Relaxed structures from a DFT study of these cases:
- C on O's site with added H near the interface of amorphous Al2O3 on amorphous InGaZnO4
- C on O's site near the interface of amorphous Al2O3 on amorphous InGaZnO4

They can include metastable forms and reference structures, such as a clean host or a free molecule. Learned potentials proposed many of the starting structures, and made any amorphous part.

A periodic cell (Al52CGa20HIn20O157Zn20, charge +5), relaxed in HSE06:
271
Lattice="11 0 0 0 11 0 0 0 25.6374" pbc="T T T"
In 2.446 3.84 0.336
O 7.454 9.255 0.278
O 0.466 10.107 0.274
In 9.423 9.649 0.556
Zn 3.389 0.608 0.682
Zn 6.222 10.581 0.772
O 5.904 7.084 0.9
In 3.543 7.414 0.996
O 5.666 3.031 1.109
Ga 5.537 4.988 1.065
O 3.746 5.331 1.101
O 1.437 7.836 1.147
In 0.15 6.239 1.25
O 9.101 4.127 1.275
Zn 10.785 3.125 1.52
O 3.488 9.86 1.527
O 10.851 1.208 1.602
O 2.882 2.219 1.654
Zn 1.598 9.663 1.902
O 9.305 6.782 2.227
O 0.84 4.545 2.281
H 8.263 1.893 2.463
O 8.956 10.387 2.544
O 5.965 0.161 2.583
Ga 5.868 2.025 2.581
O 6.318 5.193 2.849
Zn 8.194 4.474 2.939
O 4.236 7.653 2.949
In 6.3 7.303 2.98
O 7.665 2.341 3.071
Ga 10.462 0.307 3.173
C 9.312 7.372 3.349
Ga 2.895 2.032 3.468
In 4.31 9.814 3.485
O 0.581 9.784 3.567
O 1.257 6.809 3.699
O 4.704 2.462 3.903
O 2.923 0.284 3.985
Ga 1.498 4.912 3.973
O 8.224 7.495 3.98
In 7.562 10.449 4.145
Ga 10.995 8.058 4.188
O 6.099 8.992 4.319
O 1.76 3.039 4.437
Zn 3.047 7.122 4.453
O 10.171 1.37 4.613
Zn 5.233 4.851 4.637
O 8.986 4.36 4.663
O 3.326 5.212 4.73
Zn 8.154 2.495 5.111
Zn 1.92 10.149 5.168
O 3.378 8.81 5.252
O 6.842 0.914 5.516
Ga 5.368 2.032 5.648
Zn 10.777 3.186 5.597
O 6.398 3.601 5.593
O 0.764 4.894 5.75
O 8.838 10.055 5.734
O 5.984 6.328 5.998
O 10.945 8.211 5.983
In 7.893 5.202 6.208
In 2.599 3.886 6.38
In 5.278 8.369 6.363
In 10.036 0.529 6.647
O 3.813 2.066 6.575
O 9.258 2.522 6.776
Zn 0.272 6.373 6.829
O 0.997 10.636 6.791
O 4.919 10.433 6.897
In 9.046 8.386 6.983
O 1.084 2.588 7.251
O 9.338 6.324 7.282
Zn 2.24 1.02 7.468
O 7.111 8.692 7.62
In 6.835 10.862 7.617
O 1.674 7.287 7.723
O 4.003 4.316 7.823
Zn 5.601 5.383 7.892
Ga 1.018 9.002 7.86
O 7.436 4.598 8.145
O 8.737 0.364 8.335
O 6.151 1.825 8.379
O 4.54 8.229 8.361
Ga 4.446 2.61 8.51
In 8.083 2.628 8.566
O 10.31 8.89 8.636
Ga 4.158 10.154 8.6
O 3.453 1.015 9.011
O 2.374 9.604 9.027
Zn 2.981 7.311 9.056
In 0.411 2.823 9.221
Zn 8.978 5.522 9.211
O 0.362 0.794 9.603
O 9.577 3.643 9.647
O 5.574 6.142 9.64
In 6.304 8.136 9.648
O 5.799 10.295 9.618
O 1.877 3.872 10.067
O 8.146 7.176 10.174
Ga 9.908 7.901 10.19
O 4.62 3.305 10.301
O 10.758 6.325 10.3
In 9.577 0.19 10.412
Zn 2.102 10.946 10.428
Zn 6.117 1.097 10.495
O 7.995 1.616 10.571
Ga 4.53 5.161 10.821
O 3.074 6.559 10.784
Ga 3.022 2.878 11.21
O 9.755 9.346 11.319
In 1.161 5.312 11.517
O 2.211 1.367 11.738
In 9.068 2.947 11.809
O 3.115 9.56 11.836
Zn 7.409 6.346 11.966
Ga 4.096 7.572 12.029
O 5.671 8.603 11.984
O 5.216 1.228 12.187
O 10.931 3.652 12.241
O 3.164 4.372 12.258
O 5.35 6.044 12.288
O 10.072 1.026 12.449
O 8.034 4.617 12.418
Zn 4.782 10.395 12.484
Ga 0.849 1.269 12.967
Ga 9.681 8.912 13.111
O 8.135 7.829 13.192
O 0.432 8.242 13.348
Ga 2.126 9.165 13.36
O 3.134 7.476 13.544
O 0.752 5.548 13.594
Ga 5.942 1.992 13.667
O 7.818 2.19 13.723
Zn 4.337 4.896 13.654
Ga 6.524 8.494 13.767
O 1.305 10.761 13.937
O 5.86 3.778 14.028
Al 0.019 4.011 14.046
Al 7.674 4.123 14.082
O 6.118 10.248 14.103
O 0.844 2.463 14.318
Al 0.609 6.955 14.562
O 9.423 9.996 14.56
In 9.233 1.085 14.841
O 9.374 3.9 14.815
O 7.36 5.616 15.084
O 2.994 9.313 15.135
O 5.675 7.676 15.285
O 5.266 1.497 15.364
O 4.043 5.771 15.4
Al 3.523 7.586 15.364
O 10.12 7.248 15.455
O 1.866 6.822 15.748
Al 1.793 10.476 15.661
Al 6.089 10.973 15.708
O 2.995 3.455 15.793
Al 5.745 5.803 15.913
O 0.583 4.285 16.006
Al 8.598 6.515 16.014
Al 9.774 8.976 15.979
Al 1.332 2.546 16.064
Al 2.325 5.093 16.084
O 7.74 0.359 16.243
O 2.15 1.018 16.315
Al 4.539 2.821 16.384
O 8.174 8.263 16.398
O 0.349 9.678 16.424
O 10.441 1.926 16.477
Al 9.777 3.656 16.647
O 5.673 4.17 16.8
O 5.481 9.799 16.865
Al 6.496 8.284 16.967
O 8.036 2.877 17.23
O 8.911 5.218 17.197
O 3.849 7.714 17.289
O 6.595 6.446 17.427
Al 7.244 4.394 17.6
Al 7.839 1.227 17.779
O 2.325 5.271 17.849
Al 4.098 9.349 17.849
O 2.622 10.181 17.757
O 4.208 1.96 17.882
Al 2.55 1.07 18.13
O 1.464 2.605 18.05
Al 0.879 9.59 18.137
Al 2.658 6.907 18.338
O 10.305 3.618 18.514
Al 10.824 1.84 18.635
O 1.261 7.922 18.611
O 6.434 0.609 18.692
O 10.139 9.128 18.696
O 9.245 0.897 18.791
Al 1.15 4.29 18.771
O 6.729 8.54 18.759
O 0.775 0.24 18.867
Al 7.197 6.827 19.157
O 7.422 4.74 19.341
Al 9.403 5.035 19.345
O 8.939 6.811 19.349
Al 5.007 1.544 19.412
Al 10.634 7.496 19.42
O 0.172 5.693 19.51
O 4.52 9.378 19.644
Al 9.418 10.381 19.683
Al 6.34 10.026 19.777
O 3.307 0.895 19.866
O 3.531 6.73 19.869
O 2.135 4.124 20.292
O 5.834 2.852 20.431
O 5.987 6.435 20.412
O 0.418 1.988 20.46
O 7.93 10.192 20.542
Al 0.885 0.258 20.74
Al 6.094 4.666 20.744
Al 4.833 7.796 20.7
O 5.517 0.357 20.923
O 1.997 9.806 20.901
Al 3.688 10.482 20.928
Al 2.991 5.495 21.005
O 9.556 4.705 21.103
O 10.96 7.651 21.143
O 10.342 10.482 21.137
Al 1.389 3.015 21.441
O 6.142 8.782 21.551
Al 6.453 1.694 21.674
Al 0.067 5.804 21.658
O 4.407 4.684 21.771
Al 1.609 8.193 21.781
O 1.825 6.357 21.965
O 3.611 8.207 21.998
Al 7.602 9.518 22.123
O 8.14 2.113 22.2
Al 8.654 3.848 22.273
O 7.068 4.696 22.304
O 2.745 2.379 22.416
O 0.617 4.096 22.523
O 0.9 0.509 22.601
O 3.796 10.854 22.782
Al 4.14 3.319 22.867
Al 10.605 10.204 22.861
O 9.067 9.044 23.025
O 5.534 2.203 23.117
O 7.058 10.968 23.15
Al 2.426 0.856 23.274
O 10.316 6.064 23.306
O 0.786 8.906 23.331
Al 4.159 8.035 23.623
Al 8.311 1.162 23.734
Al 6.627 5.706 23.669
Al 5.316 10.824 23.682
Al 9.455 7.463 23.796
O 9.255 3.813 23.951
O 5.275 6.732 23.973
Al 10.987 4.417 24.106
O 7.765 6.994 24.178
O 9.821 0.359 24.31
O 5.359 9.178 24.359
O 4.042 3.414 24.63
O 2.848 8.074 24.766
O 2.091 0.834 24.954
Al 5.616 2.491 24.999
Al 1.087 8.504 25.045
O 7.485 1.986 25.072
O 6.603 4.591 25.089
Al 6.5 7.939 25.067
O 0.401 2.826 25.234
O 5.137 0.717 25.253
O 1.02 5.285 25.276
Al 0.371 0.987 25.442
Ga 8.203 3.665 25.434
O 10.273 7.859 25.352

A periodic cell (Al52CGa20HIn20O157Zn20, charge +4, net moment 1 μB), relaxed in HSE06:
271
Lattice="11 0 0 0 11 0 0 0 25.6374" pbc="T T T"
O 7.51 9.302 0.156
O 0.566 10.14 0.23
In 2.541 3.878 0.38
In 9.472 9.759 0.436
Zn 3.456 0.578 0.683
O 5.822 7.116 0.724
Zn 6.317 10.581 0.806
Ga 5.637 5.195 1.036
In 3.716 7.509 1.007
O 5.738 3.083 1.115
O 1.555 7.855 1.136
O 3.796 5.363 1.182
O 9.061 4.08 1.281
In 0.309 6.26 1.331
Zn 10.722 3.109 1.49
O 10.952 1.201 1.605
O 2.899 2.205 1.637
O 3.512 9.825 1.568
O 9.282 6.782 1.803
Zn 1.604 9.679 1.891
O 0.859 4.473 2.268
H 7.596 7.619 2.376
O 8.907 10.412 2.448
O 5.905 0.152 2.574
Ga 5.971 2.017 2.552
C 8.64 7.408 2.645
O 6.354 5.254 2.84
Zn 8.073 4.155 2.943
Ga 10.354 0.346 3.109
O 4.324 7.615 3.074
O 7.624 2.2 3.26
Ga 2.856 2.018 3.44
O 0.466 9.776 3.495
In 4.346 9.777 3.538
O 0.939 6.779 3.605
O 4.68 2.51 3.834
O 9.056 7.833 3.764
O 2.934 0.288 3.983
Zn 4.923 4.517 4.007
Ga 1.342 4.841 3.988
In 7.531 10.584 4.112
Zn 2.843 7.11 4.21
Ga 10.878 8.14 4.228
In 6.017 7.078 4.301
O 6.134 9.133 4.435
O 1.703 2.986 4.464
O 3.176 5.197 4.545
O 9.18 4.176 4.569
O 10.203 1.258 4.673
Zn 8.417 2.284 5.004
Zn 1.722 10.263 5.04
O 3.004 8.792 5.131
O 6.15 3.975 5.502
Ga 5.454 2.264 5.611
Zn 10.92 3.052 5.628
O 6.713 0.934 5.691
O 0.778 4.957 5.813
O 8.774 10.067 5.754
In 8.043 5.065 6.008
O 10.854 8.262 6.016
O 5.145 6.727 6.184
In 2.659 4.013 6.369
O 3.887 2.201 6.543
In 9.944 0.462 6.844
O 9.295 2.485 6.803
Zn 0.292 6.501 6.809
O 0.981 10.72 6.767
In 4 8.259 6.934
In 8.849 8.405 7.027
Zn 2.424 1.032 7.236
O 1.202 2.665 7.22
O 9.289 6.345 7.24
O 4.38 10.327 7.25
Zn 5.566 5.425 7.608
O 1.878 7.524 7.622
In 6.466 10.814 7.634
Ga 0.934 9.131 7.811
O 3.936 4.407 7.933
O 7.347 4.485 7.872
O 7.025 8.779 7.896
O 8.447 0.34 8.361
O 6.025 1.858 8.445
In 8.026 2.571 8.531
Ga 4.354 2.686 8.549
O 10.255 8.899 8.588
O 3.273 1.16 9.042
O 4.232 8.299 9.04
In 0.315 3.085 9.052
Zn 8.491 5.554 9.051
Ga 3.929 10.212 9.11
O 10.949 1.026 9.245
O 2.032 9.731 9.251
O 5.917 6.107 9.441
O 9.462 3.834 9.568
Zn 2.346 7.533 9.601
In 6.275 8.18 9.759
O 5.657 10.437 9.843
Zn 1.61 0.422 10.069
O 1.797 3.92 10.105
O 8.385 7.082 10.239
Ga 10.066 7.914 10.204
In 9.394 0.196 10.372
O 4.578 3.374 10.37
O 0.553 6.906 10.42
Zn 6.039 1.294 10.526
O 7.938 1.745 10.572
Ga 4.762 5.241 10.563
O 3.253 6.371 10.848
Ga 2.946 2.953 11.262
O 9.766 9.381 11.307
O 2.118 1.371 11.621
In 1.292 5.343 11.692
In 9.127 2.994 11.754
O 3.37 9.325 11.865
Zn 7.562 6.367 12.033
O 5.89 8.474 11.979
Ga 4.218 7.505 12.062
O 10.125 1.037 12.248
O 5.201 1.236 12.248
O 5.451 5.93 12.181
O 10.935 3.727 12.271
Zn 4.956 10.342 12.386
O 8.094 4.613 12.46
O 2.898 4.168 12.594
Ga 0.852 1.216 12.938
Ga 9.791 8.973 13.116
O 8.287 7.826 13.253
Ga 2.249 9.098 13.326
O 0.506 8.26 13.425
Zn 4.372 4.85 13.549
O 3.205 7.343 13.553
Ga 5.98 1.988 13.693
O 7.863 2.162 13.727
O 0.647 5.586 13.696
Ga 6.667 8.474 13.815
O 1.443 10.734 13.857
O 5.908 3.778 14.06
Al 0.016 3.994 14.086
Al 7.725 4.094 14.106
O 6.217 10.221 14.085
O 0.703 2.354 14.341
O 9.505 10.054 14.571
Al 0.629 6.986 14.67
In 9.27 1.14 14.921
O 9.391 3.825 14.881
O 7.434 5.609 15.08
O 3.051 9.252 15.107
O 5.72 7.635 15.256
O 5.324 1.468 15.38
O 4.107 5.71 15.378
Al 3.597 7.527 15.353
O 10.165 7.271 15.589
Al 1.865 10.45 15.606
Al 6.152 10.944 15.696
O 3.026 3.392 15.769
O 1.939 6.786 15.789
Al 5.803 5.741 15.88
O 0.636 4.239 16.029
Al 9.799 9.014 16.02
Al 1.355 2.505 16.064
Al 2.415 5.046 16.064
Al 8.616 6.526 16.075
O 7.791 0.332 16.265
O 2.187 0.989 16.288
Al 4.574 2.791 16.383
O 8.166 8.297 16.355
O 0.418 9.684 16.386
O 10.483 1.895 16.557
Al 9.803 3.621 16.704
O 5.718 4.136 16.807
O 5.511 9.775 16.829
Al 6.498 8.252 16.952
O 8.937 5.187 17.222
O 8.06 2.838 17.25
O 3.938 7.686 17.28
O 6.667 6.417 17.398
Al 7.277 4.358 17.623
O 2.686 10.178 17.724
Al 7.866 1.19 17.808
O 2.471 5.212 17.829
Al 4.147 9.331 17.839
O 4.248 1.937 17.883
O 1.511 2.584 18.046
Al 2.595 1.051 18.118
Al 0.953 9.59 18.096
Al 2.708 6.877 18.299
O 10.314 3.555 18.539
Al 10.857 1.809 18.627
O 1.359 7.952 18.593
O 10.184 9.1 18.61
O 6.457 0.563 18.686
Al 1.171 4.298 18.674
O 6.741 8.513 18.735
O 9.283 0.852 18.794
O 0.824 0.222 18.851
O 0.155 5.735 19.093
Al 7.226 6.814 19.156
Al 9.464 5.061 19.287
Al 10.698 7.46 19.334
Al 5.044 1.506 19.415
O 7.472 4.723 19.351
O 8.953 6.833 19.37
O 4.551 9.363 19.623
Al 9.471 10.327 19.654
Al 6.375 9.984 19.787
O 3.345 0.87 19.862
O 3.533 6.724 19.869
O 2.021 4.2 20.291
O 5.891 2.818 20.409
O 5.989 6.402 20.371
O 0.44 1.957 20.465
O 7.986 10.166 20.515
Al 0.931 0.242 20.727
Al 6.127 4.637 20.724
Al 4.862 7.778 20.67
O 5.557 0.334 20.918
O 2.029 9.803 20.881
Al 3.726 10.45 20.932
Al 3.013 5.482 20.998
O 9.711 4.75 21.073
O 0.072 7.534 21.067
O 10.41 10.411 21.101
Al 1.369 3.03 21.437
O 6.202 8.768 21.473
Al 6.505 1.672 21.671
O 4.428 4.625 21.708
Al 1.677 8.182 21.747
Al 0.145 5.805 21.809
O 3.647 8.266 21.945
O 1.913 6.344 22.042
Al 7.641 9.511 22.101
O 8.2 2.133 22.166
Al 8.743 3.875 22.225
O 7.146 4.705 22.248
O 2.754 2.389 22.376
O 0.921 0.495 22.603
O 0.652 4.088 22.589
Al 10.65 10.175 22.837
O 3.826 10.875 22.772
Al 4.162 3.3 22.854
O 9.112 9.031 22.99
O 5.555 2.182 23.104
O 7.099 10.991 23.094
Al 2.456 0.871 23.252
O 0.841 8.883 23.283
O 10.354 6.07 23.383
Al 6.676 5.714 23.612
Al 4.194 8.035 23.569
Al 8.352 1.182 23.707
O 5.301 6.716 23.748
Al 5.353 10.864 23.675
Al 9.49 7.479 23.834
O 9.274 3.819 23.933
O 7.797 7.006 24.15
Al 0.014 4.362 24.181
O 9.838 0.331 24.307
O 5.403 9.186 24.264
O 4.069 3.415 24.614
O 2.916 8.093 24.741
O 2.175 0.889 24.941
O 7.502 1.992 25.026
Al 5.646 2.515 25.02
O 6.623 4.615 25.039
Al 6.538 7.979 25.004
Al 1.165 8.514 25.017
O 0.383 2.806 25.226
O 5.19 0.715 25.269
O 1.063 5.256 25.321
O 10.357 7.952 25.319
Al 0.465 1 25.45
Ga 8.2 3.667 25.415

A periodic cell (Al52CGa20HIn20O157Zn20, charge +4, net moment 1 μB), relaxed in HSE06:
271
Lattice="11 0 0 0 11 0 0 0 25.6374" pbc="T T T"
O 7.436 9.287 0.131
O 0.465 10.07 0.202
In 2.461 3.874 0.406
In 9.393 9.67 0.473
Zn 3.417 0.591 0.701
O 5.738 7.082 0.699
Zn 6.241 10.565 0.761
Ga 5.569 5.181 1.034
In 3.622 7.468 1.003
O 5.785 3.127 1.143
O 1.451 7.78 1.137
O 9.051 4.149 1.235
O 3.735 5.335 1.209
In 0.12 6.23 1.357
Zn 10.681 3.086 1.512
O 3.404 9.816 1.536
O 10.882 1.166 1.584
O 2.905 2.225 1.67
Zn 1.531 9.618 1.843
O 0.787 4.467 2.315
O 5.695 0.204 2.437
O 9.266 6.66 2.478
O 8.931 10.275 2.469
Ga 6.006 2.025 2.553
Zn 8.245 4.896 2.833
O 6.313 5.378 2.85
O 4.28 7.663 3.02
Ga 10.372 0.246 3.081
H 8.894 8.549 3.188
O 7.636 1.728 3.323
Ga 2.941 2.051 3.472
C 9.02 7.484 3.491
O 0.515 9.74 3.512
In 4.288 9.829 3.477
O 1.041 6.754 3.669
O 4.769 2.566 3.873
Ga 1.358 4.849 4.02
O 2.96 0.341 4.059
Zn 5.008 4.572 4.117
In 6.066 7.218 4.078
In 7.459 10.734 4.124
Ga 10.939 8.093 4.25
Zn 2.905 7.108 4.253
O 6.093 9.245 4.341
O 9.23 4.282 4.365
O 1.783 3.011 4.497
O 8.209 7.06 4.459
O 10.354 1.226 4.624
Zn 8.746 2.442 4.631
O 3.23 5.205 4.61
O 3.042 8.805 5.143
Zn 1.744 10.27 5.063
O 6.325 4.007 5.507
Ga 5.575 2.31 5.65
O 8.814 10.018 5.619
Zn 0.168 2.916 5.737
O 6.659 0.876 5.811
O 0.805 4.918 5.869
O 5.345 6.781 6.035
O 10.88 8.247 6.033
In 8.364 4.804 6.117
In 2.738 4.052 6.427
O 3.997 2.269 6.588
O 9.34 2.603 6.636
In 9.908 0.446 6.688
O 0.987 10.746 6.78
Zn 0.356 6.493 6.856
In 4.138 8.276 6.868
In 8.866 8.354 6.931
Zn 2.601 0.963 7.23
O 1.353 2.633 7.306
O 9.353 6.296 7.272
O 4.338 10.366 7.251
Zn 5.69 5.449 7.5
O 1.908 7.539 7.612
In 6.477 10.834 7.661
Ga 0.955 9.152 7.819
O 7.415 4.455 7.902
O 7.078 8.803 7.851
O 4.051 4.473 7.954
O 8.542 0.405 8.286
O 6.087 1.873 8.521
In 8.108 2.538 8.522
Ga 4.422 2.718 8.58
O 10.261 8.887 8.562
O 4.3 8.284 8.972
O 3.358 1.159 9.082
In 0.4 3.064 9.119
Zn 8.532 5.541 9.092
Ga 3.964 10.181 9.115
O 2.072 9.719 9.266
O 0.037 1.04 9.365
O 5.985 6.127 9.372
O 9.518 3.802 9.552
Zn 2.38 7.516 9.556
In 6.343 8.183 9.734
O 5.724 10.409 9.799
Zn 1.716 0.417 10.111
O 1.867 3.968 10.119
O 8.412 7.088 10.245
Ga 10.096 7.918 10.179
In 9.474 0.191 10.396
O 4.612 3.416 10.39
O 0.578 6.902 10.407
Zn 6.091 1.269 10.531
Ga 4.805 5.284 10.488
O 8.004 1.695 10.576
O 3.3 6.402 10.817
Ga 2.995 2.992 11.294
O 9.799 9.37 11.306
O 2.166 1.409 11.658
In 1.308 5.363 11.703
In 9.148 2.969 11.775
O 3.385 9.348 11.864
Zn 7.58 6.364 12.035
Ga 4.248 7.526 12.04
O 5.91 8.498 11.969
O 5.49 5.949 12.131
O 5.229 1.238 12.234
O 10.134 1.022 12.339
O 10.96 3.715 12.26
O 8.118 4.605 12.448
Zn 4.962 10.351 12.427
O 2.902 4.207 12.624
Ga 0.887 1.228 12.958
Ga 9.804 8.964 13.118
O 8.296 7.822 13.25
Ga 2.262 9.095 13.328
O 0.519 8.257 13.436
Zn 4.406 4.897 13.518
O 3.238 7.346 13.535
Ga 5.981 2.004 13.69
O 7.86 2.166 13.723
O 0.619 5.595 13.691
Ga 6.676 8.472 13.812
O 1.46 10.731 13.863
O 5.916 3.795 14.041
Al 0.024 3.993 14.083
Al 7.735 4.098 14.096
O 6.214 10.216 14.089
O 0.742 2.377 14.347
O 9.498 10.032 14.576
Al 0.619 6.982 14.683
In 9.272 1.118 14.894
O 9.397 3.821 14.872
O 7.436 5.609 15.073
O 3.052 9.241 15.111
O 5.719 7.633 15.25
Al 3.607 7.519 15.347
O 5.318 1.471 15.37
O 4.112 5.705 15.373
O 10.16 7.264 15.608
Al 1.866 10.438 15.617
Al 6.143 10.944 15.697
O 3.021 3.386 15.785
O 1.947 6.777 15.776
Al 5.805 5.73 15.876
O 0.632 4.239 16.046
Al 9.789 9.007 16.033
Al 1.352 2.503 16.073
Al 2.419 5.04 16.068
Al 8.606 6.52 16.088
O 7.784 0.324 16.257
O 2.178 0.982 16.296
Al 4.565 2.781 16.387
O 8.156 8.292 16.362
O 0.412 9.677 16.389
O 10.473 1.882 16.541
Al 9.794 3.604 16.698
O 5.713 4.124 16.8
O 5.497 9.774 16.827
Al 6.484 8.249 16.951
O 8.919 5.168 17.223
O 8.049 2.821 17.25
O 3.932 7.678 17.285
O 6.657 6.413 17.391
Al 7.265 4.336 17.625
O 2.672 10.167 17.726
Al 7.856 1.173 17.805
O 2.466 5.207 17.835
Al 4.136 9.324 17.842
O 4.236 1.922 17.882
Al 2.58 1.041 18.125
O 1.494 2.572 18.056
Al 0.937 9.583 18.101
Al 2.695 6.873 18.301
O 10.294 3.535 18.538
Al 10.841 1.794 18.638
O 1.342 7.943 18.589
O 10.163 9.09 18.606
O 6.444 0.551 18.689
Al 1.149 4.293 18.662
O 6.715 8.507 18.737
O 9.268 0.831 18.797
O 0.807 0.209 18.864
O 0.125 5.726 19.053
Al 7.199 6.805 19.154
O 7.444 4.715 19.348
Al 9.442 5.05 19.276
Al 10.675 7.445 19.321
Al 5.026 1.493 19.416
O 8.927 6.822 19.364
O 4.525 9.356 19.631
Al 9.442 10.306 19.661
Al 6.349 9.976 19.794
O 3.325 0.86 19.863
O 3.498 6.72 19.883
O 1.972 4.202 20.299
O 5.856 2.818 20.399
O 5.955 6.397 20.366
O 0.409 1.939 20.483
O 7.958 10.142 20.526
Al 0.891 0.223 20.746
Al 6.091 4.63 20.715
Al 4.828 7.771 20.683
O 5.535 0.333 20.924
O 1.99 9.788 20.89
Al 3.687 10.441 20.936
Al 2.974 5.476 21.008
O 9.691 4.733 21.062
O 0.046 7.507 21.055
O 10.373 10.386 21.116
Al 1.331 3.025 21.446
O 6.162 8.76 21.491
Al 6.458 1.687 21.676
O 4.388 4.62 21.716
Al 0.111 5.789 21.82
Al 1.631 8.166 21.753
O 3.601 8.265 21.951
O 1.879 6.332 22.063
Al 7.6 9.505 22.117
O 8.158 2.123 22.165
Al 8.709 3.865 22.213
O 7.116 4.702 22.229
O 2.707 2.385 22.4
O 0.889 0.459 22.62
O 0.614 4.077 22.606
O 3.784 10.88 22.769
Al 4.111 3.307 22.878
Al 10.6 10.158 22.859
O 9.06 9.01 23.021
O 5.524 2.222 23.105
O 7.052 10.981 23.112
Al 2.413 0.864 23.279
O 0.751 8.825 23.304
O 10.3 6.055 23.379
Al 6.614 5.699 23.591
Al 4.125 8.018 23.578
Al 8.309 1.178 23.71
O 5.246 6.708 23.726
Al 5.303 10.85 23.676
Al 9.421 7.445 23.846
O 9.227 3.8 23.924
Al 10.96 4.339 24.196
O 7.732 6.98 24.154
O 9.797 0.33 24.291
O 5.321 9.176 24.283
O 4.015 3.414 24.645
O 2.837 8.041 24.742
O 2.106 0.856 24.966
O 7.467 1.985 25.039
Al 5.614 2.534 25.024
O 6.56 4.591 25.009
Al 6.465 7.955 24.999
Al 1.081 8.431 25.028
O 5.129 0.741 25.239
O 0.33 2.784 25.239
Al 0.379 0.962 25.429
Ga 8.149 3.668 25.408
O 0.968 5.244 25.36
O 10.24 7.827 25.4
